DFT results

LAK + Boltzmann transport with a constant mean free path predicts that Li7Ge2 (Cmmm) (r2SCAN structure, axes c < a < b) (remark: the same calculation in r2SCAN missed its lab check; so anisotropic that a polycrystal's value can lie far from the mean) has an apparent carrier density from the size of the mean Hall coefficient at 295 K of 3.44 ×10²² cm⁻³ and a Hall mobility at 295 K per nm of mean free path of 0.368 cm²/(V s).
PBEsol + Boltzmann transport with a constant mean free path gives TaRuTe4 (Pmn2_1) (r2SCAN structure, axes a < b < c) (remark: the same calculation in r2SCAN missed its lab check; without dispersion, so weakly bound layers or chains may lie too far apart; so anisotropic that a polycrystal's value can lie far from the mean) an apparent carrier density from the size of the mean Hall coefficient at 295 K of 0.344 ×10²² cm⁻³ and a Hall mobility at 295 K per nm of mean free path of 3.51 cm²/(V s).
r2SCAN + Boltzmann transport with a constant mean free path gives beta-LiSn (I4_1/amd) (r2SCAN structure) (remark: this method missed its lab check) an apparent carrier density from the size of the mean Hall coefficient at 295 K of 1.27 ×10²² cm⁻³ and a Hall mobility at 295 K per nm of mean free path of 2.48 cm²/(V s).
r2SCAN + SOC + Boltzmann transport with a constant mean free path gives Ni3Ti-type TiPt3 (r2SCAN structure) (remark: the same calculation in r2SCAN missed its lab check) an apparent carrier density from the size of the mean Hall coefficient at 295 K of 0.227 ×10²² cm⁻³ and a Hall mobility at 295 K per nm of mean free path of 3.30 cm²/(V s).
LAK + Boltzmann transport with a constant mean free path predicts that Al8Mo3 (C2/m) (r2SCAN structure, axes b < a < c) (remark: the same calculation in r2SCAN missed its lab check; its Fermi surface is small, so slight doping could change this greatly; it has a gap, or nearly one, in some functional, so may be no metal) has an apparent carrier density from the size of the mean Hall coefficient at 295 K of 0.0335 ×10²² cm⁻³ and a Hall mobility at 295 K per nm of mean free path of 3.79 cm²/(V s).
PBEsol + Boltzmann transport with a constant mean free path gives ZrCu2Zn (Fm-3m) (r2SCAN structure) (remark: the same calculation in r2SCAN missed its lab check) an apparent carrier density from the size of the mean Hall coefficient at 295 K of 1.84 ×10²² cm⁻³ and a Hall mobility at 295 K per nm of mean free path of 2.24 cm²/(V s).
LAK + Boltzmann transport with a constant mean free path gives Rh5Si3 (Pbam) (r2SCAN structure, axes c < a < b) (remark: the same calculation in r2SCAN missed its lab check) an apparent carrier density from the size of the mean Hall coefficient at 295 K of 3.55 ×10²² cm⁻³ and a Hall mobility at 295 K per nm of mean free path of 0.935 cm²/(V s).
r2SCAN + SOC + Boltzmann transport with a constant mean free path gives Hf6CoBi2 (P-62m) (r2SCAN structure) (remark: the same calculation in r2SCAN missed its lab check; so anisotropic that a polycrystal's value can lie far from the mean) an apparent carrier density from the size of the mean Hall coefficient at 295 K of 0.510 ×10²² cm⁻³.
r2SCAN + Boltzmann transport with a constant mean free path predicts that Lu2Au2In (P4/mbm) (r2SCAN structure) (remark: this method missed its lab check; the bands' parts of the mean Hall coefficient nearly cancel, so unequal scattering could change even its sign; so anisotropic that a polycrystal's value can lie far from the mean) has an apparent carrier density from the size of the mean Hall coefficient at 295 K of 8.20 ×10²² cm⁻³ and a Hall mobility at 295 K per nm of mean free path of 0.481 cm²/(V s).
HSE06 + Boltzmann transport with a constant mean free path gives HfIr3B4 (P63/m) (r2SCAN structure) (remark: the same calculation in r2SCAN missed its lab check; so anisotropic that a polycrystal's value can lie far from the mean) an apparent carrier density from the size of the mean Hall coefficient at 295 K of 1.69 ×10²² cm⁻³ and a Hall mobility at 295 K per nm of mean free path of 1.79 cm²/(V s).
r2SCAN + Boltzmann transport with a constant mean free path predicts that Rh2Ge (Pnma) (r2SCAN structure, axes b < a < c) (remark: this method missed its lab check; the bands' parts of the mean Hall coefficient nearly cancel, so unequal scattering could change even its sign) has an apparent carrier density from the size of the mean Hall coefficient at 295 K of 5.13 ×10²² cm⁻³ and a Hall mobility at 295 K per nm of mean free path of 0.837 cm²/(V s).
PBEsol + Boltzmann transport with a constant mean free path gives ScPtSi (Pnma) (r2SCAN structure, axes b < a < c) (remark: the same calculation in r2SCAN missed its lab check; so anisotropic that a polycrystal's value can lie far from the mean) an apparent carrier density from the size of the mean Hall coefficient at 295 K of 2.32 ×10²² cm⁻³ and a Hall mobility at 295 K per nm of mean free path of 1.57 cm²/(V s).
r2SCAN + Boltzmann transport with a constant mean free path predicts that L12 LuPt3 (r2SCAN structure) (remark: this method missed its lab check) has an apparent carrier density from the size of the mean Hall coefficient at 295 K of 1.89 ×10²² cm⁻³ and a Hall mobility at 295 K per nm of mean free path of 3.17 cm²/(V s).
PBEsol + Boltzmann transport with a constant mean free path gives Mg2Ga (P-62c) (r2SCAN structure) (remark: the same calculation in r2SCAN missed its lab check) an apparent carrier density from the size of the mean Hall coefficient at 295 K of 6.84 ×10²² cm⁻³ and a Hall mobility at 295 K per nm of mean free path of 0.529 cm²/(V s).
PBEsol + Boltzmann transport with a constant mean free path gives BaCu8As4 (I4/m) (r2SCAN structure) (remark: the same calculation in r2SCAN missed its lab check; so anisotropic that a polycrystal's value can lie far from the mean) an apparent carrier density from the size of the mean Hall coefficient at 295 K of 1.55 ×10²² cm⁻³ and a Hall mobility at 295 K per nm of mean free path of 1.83 cm²/(V s).
HSE06 + Boltzmann transport with a constant mean free path gives CaCo2Si2 (I4/mmm) (r2SCAN structure) (remark: the same calculation in r2SCAN missed its lab check) an apparent carrier density from the size of the mean Hall coefficient at 295 K of 16.2 ×10²² cm⁻³ and a Hall mobility at 295 K per nm of mean free path of 0.235 cm²/(V s).
LAK + Boltzmann transport with a constant mean free path gives ZrBe5 (P6/mmm) (r2SCAN structure) (remark: the same calculation in r2SCAN missed its lab check) an apparent carrier density from the size of the mean Hall coefficient at 295 K of 0.962 ×10²² cm⁻³ and a Hall mobility at 295 K per nm of mean free path of 3.37 cm²/(V s).
HSE06 + Boltzmann transport with a constant mean free path predicts that NbNiB2 (Pnma) (r2SCAN structure, axes b < a < c) (remark: the same calculation in r2SCAN missed its lab check; so anisotropic that a polycrystal's value can lie far from the mean) has an apparent carrier density from the size of the mean Hall coefficient at 295 K of 2.77 ×10²² cm⁻³ and a Hall mobility at 295 K per nm of mean free path of 0.966 cm²/(V s).
r2SCAN + Boltzmann transport with a constant mean free path gives Ni2Zn3Ge (Fd-3m) (r2SCAN structure) (remark: this method missed its lab check) an apparent carrier density from the size of the mean Hall coefficient at 295 K of 2.72 ×10²² cm⁻³ and a Hall mobility at 295 K per nm of mean free path of 1.74 cm²/(V s).
HSE06 + Boltzmann transport with a constant mean free path gives TaRuSi (Ima2) (r2SCAN structure, axes c < a < b) (remark: the same calculation in r2SCAN missed its lab check; so anisotropic that a polycrystal's value can lie far from the mean) an apparent carrier density from the size of the mean Hall coefficient at 295 K of 0.811 ×10²² cm⁻³ and a Hall mobility at 295 K per nm of mean free path of 2.71 cm²/(V s).
r2SCAN + SOC + Boltzmann transport with a constant mean free path gives ZrOs (Pm-3m) (r2SCAN structure) (remark: the same calculation in r2SCAN missed its lab check) an apparent carrier density from the size of the mean Hall coefficient at 295 K of 1.96 ×10²² cm⁻³ and a Hall mobility at 295 K per nm of mean free path of 1.50 cm²/(V s).
LAK + Boltzmann transport with a constant mean free path gives Zr5AgPb3 (P63/mcm) (r2SCAN structure) (remark: the same calculation in r2SCAN missed its lab check; the mean Hall coefficient's sign depends on the scattering that is assumed; so anisotropic that a polycrystal's value can lie far from the mean) an apparent carrier density from the size of the mean Hall coefficient at 295 K of 4.74 ×10²² cm⁻³ and a Hall mobility at 295 K per nm of mean free path of 0.573 cm²/(V s).
LAK + Boltzmann transport with a constant mean free path gives LaPdCd (P-62m) (r2SCAN structure) (remark: the same calculation in r2SCAN missed its lab check) an apparent carrier density from the size of the mean Hall coefficient at 295 K of 4.62 ×10²² cm⁻³ and a Hall mobility at 295 K per nm of mean free path of 0.732 cm²/(V s).
r2SCAN + SOC + Boltzmann transport with a constant mean free path predicts that Ba3Cd2As4 (C2/m) (r2SCAN structure, axes b < c < a) (remark: the same calculation in r2SCAN missed its lab check; without dispersion, so weakly bound layers or chains may lie too far apart; its Fermi surface is small, so slight doping could change this greatly; it has a gap, or nearly one, in some functional, so may be no metal; so anisotropic that a polycrystal's value can lie far from the mean) has an apparent carrier density from the size of the mean Hall coefficient at 295 K of 0.0622 ×10²² cm⁻³ and a Hall mobility at 295 K per nm of mean free path of 3.32 cm²/(V s).
r2SCAN + Boltzmann transport with a constant mean free path gives ScRu2 (P6_3/mmc) (r2SCAN structure) (remark: this method missed its lab check; so anisotropic that a polycrystal's value can lie far from the mean) an apparent carrier density from the size of the mean Hall coefficient at 295 K of 6.08 ×10²² cm⁻³ and a Hall mobility at 295 K per nm of mean free path of 1.02 cm²/(V s).
PBEsol + Boltzmann transport with a constant mean free path gives LaIr3Ge2 (P6/mmm) (r2SCAN structure) (remark: the same calculation in r2SCAN missed its lab check; so anisotropic that a polycrystal's value can lie far from the mean) an apparent carrier density from the size of the mean Hall coefficient at 295 K of 2.94 ×10²² cm⁻³ and a Hall mobility at 295 K per nm of mean free path of 1.31 cm²/(V s).
PBEsol + Boltzmann transport with a constant mean free path predicts that SrPdAs (P6_3/mmc) (r2SCAN structure) (remark: the same calculation in r2SCAN missed its lab check; so anisotropic that a polycrystal's value can lie far from the mean) has an apparent carrier density from the size of the mean Hall coefficient at 295 K of 1.02 ×10²² cm⁻³ and a Hall mobility at 295 K per nm of mean free path of 3.95 cm²/(V s).
r2SCAN + Boltzmann transport with a constant mean free path predicts that Zr2NiP2 (P63/mmc) (r2SCAN structure) (remark: this method missed its lab check) has an apparent carrier density from the size of the mean Hall coefficient at 295 K of 0.470 ×10²² cm⁻³ and a Hall mobility at 295 K per nm of mean free path of 3.02 cm²/(V s).
HSE06 + Boltzmann transport with a constant mean free path predicts that YPd2Si2 (I4/mmm) (r2SCAN structure) (remark: the same calculation in r2SCAN missed its lab check) has an apparent carrier density from the size of the mean Hall coefficient at 295 K of 11.5 ×10²² cm⁻³ and a Hall mobility at 295 K per nm of mean free path of 0.479 cm²/(V s).
PBEsol + Boltzmann transport with a constant mean free path gives Nb7Ru6B8 (P6/m) (r2SCAN structure) (remark: the same calculation in r2SCAN missed its lab check; so anisotropic that a polycrystal's value can lie far from the mean) an apparent carrier density from the size of the mean Hall coefficient at 295 K of 1.94 ×10²² cm⁻³ and a Hall mobility at 295 K per nm of mean free path of 1.44 cm²/(V s).
r2SCAN + Boltzmann transport with a constant mean free path gives CsHg2 (Imma) (r2SCAN structure, axes a < b < c) (remark: this method missed its lab check; the bands' parts of the mean Hall coefficient nearly cancel, so unequal scattering could change even its sign) an apparent carrier density from the size of the mean Hall coefficient at 295 K of 5.33 ×10²² cm⁻³ and a Hall mobility at 295 K per nm of mean free path of 0.400 cm²/(V s).
PBEsol + Boltzmann transport with a constant mean free path predicts that Li2AuIn (F-43m) (r2SCAN structure) (remark: the same calculation in r2SCAN missed its lab check) has an apparent carrier density from the size of the mean Hall coefficient at 295 K of 10.0 ×10²² cm⁻³ and a Hall mobility at 295 K per nm of mean free path of 0.632 cm²/(V s).